DFT results

When an In atom (bonded to 5 O; to 6 O without the defect; 2.54 Å from the defect) at an O vacancy (charge +2; the missing O was bonded to 1 In, 1 Ga and 1 Zn; nearest metals Zn at 2.1 Å, In at 2.5 Å, Ga at 3.0 Å, Ga at 3.1 Å and Ga at 3.5 Å) in a-InGaZnO₄ obtained at a quenching rate of 270 K ps⁻¹ is calculated with r2SCAN (remark: not checked against measurements; a learned potential made the glass; without the cell's charged background, about 0.2 eV higher per unit of positive charge; with the core hole its sign may differ), the In 1s BE shift (initial state only) vs. mean In BE of the defect-free film is 0.38 eV and the change in the atom's initial-state In 1s binding energy on introducing the defect is 0.57 eV. When wurtzite Zn₀.₆₇Mg₀.₃₃O alloyed with Ca at 8.33% of the cation sites (stress-free, Zn₂₈Mg₁₆Ca₄O₄₈ SQS supercell, one configuration) is calculated with LDA (remark: not checked against measurements), the basal-plane static dielectric constant at fixed strain is 7.50 and the static dielectric constant parallel to c at constant strain, ε∥^S is 8.73. We ran harmonic transition-state theory on rev-vdW-DF2 on the surface reaction HCOOH_ads → CHOH_ads + O_ads on single-crystal Cu(111) (remark: this method missed its lab check on barriers) and found that its log10(k1/s⁻¹), forward step, T = 200 °C is -8.0, its log10(k1/s⁻¹), forward step, T = 300 °C is -4.5, its log10(k1/s⁻¹), forward step, T = 400 °C is -2.1, its log10 of the reverse rate coefficient in s⁻¹ per surface site at 300 °C, for unit coverages of the reacting species is 10.1 and its log10 of the fraction of gas-phase collisions with the surface that lead to reaction at 300 °C is -17.0. We ran ωB97M-V/SMD//B3LYP-D4 with no outer waters on [Hf(O₂)(OH)₄(H₂O)]²⁻(aq) (distorted pentagonal bipyramidal, singlet, ligand bound by 2 O; ligand, in any protonation state: peroxide) and found that its HOMO energy level (E_HOMO) is -8.332 eV, its ε_LUMO (orbital may be diffuse) is 0.897 eV, its continuum solvation energy is -987.4 kJ mol⁻¹ and its μ (center-of-mass origin) is 10.95 D. We ran PBEsol ΔSCF on r2SCAN+rVV10 geometries on a Cl atom (in Cl4Si2; bonded to Si; Cl-Si 2.17 Å) of the adsorbed product of the step N-H* + N-Si(SiCl3)Cl2* → (N)2Si(SiCl3)Cl* + HCl (earlier: Si2Cl6 binds at N-H and loses Cl as HCl; SiCl3 = trichlorosilyl) on NH₂- and NH-covered beta-phase Si₃N₄(0001) (6.0 and 6.0 per nm², respectively) (θ = 0.67 nm⁻²) (remark: not checked against measurements; the product may have lower forms) and found that its Cl 2p3/2 binding energy shift relative to Cl bonded to Si in gas-phase Si₂Cl₆ is -4.21 eV. We ran PBE0-D3(BJ)//ωB97X-D3(BJ) on the gas-phase dissociative electron attachment e⁻ + tBuF → CH3CFCH3 + CH3⁻ (parent molecule: tert-butyl fluoride) (remark: not checked against measurements) and found that its thermochemical onset at 0 K is 3.70 eV. We ran r2SCAN on r2SCAN+rVV10 geometries on a C atom (in C2H5Zn; bonded to 2 H, C and Zn) of reacted ZnEt2 (split into C2H5Zn (on Ir) and C2H5 (on Ir)) on Ir(111) slab with a p(2×2) array of O adatoms in threefold fcc positions (¼ monolayer) (θ = 0.98 nm⁻²) (remark: other products may be lower) and found that its ground-state Bader charge of C is -0.22 e, its q_Bader(C) with the core hole (hole charge included) is -1.12 e and its Bader electron gain ΔN of the adsorbate in response to core ionization (overestimates the transferred charge) is 0.57. We ran r2SCAN on a Ti atom (bonded to 5 N at 2.00 to 2.15 Å and 1 C at 2.15 Å; bonded to the added C; in the electrode's outer plane) at C on O's site (in the electrode's outer plane) in a stack of a-HfO₂ between two TiN(001) contacts (5.2 extra O/nm²) (remark: one small model of the interface; the stack has a lower, rebuilt form; includes a wider rearrangement of the stack; atoms move off their sites) and found that its ground-state Bader charge of Ti is 1.91 e.